Simulation summary

According to PBEsol, a free-standing 2D crystal of Pd₂GeO₆ (#12) (2 layers) has a hole effective mass mh* harmonically averaged over directions of 2.382 m0.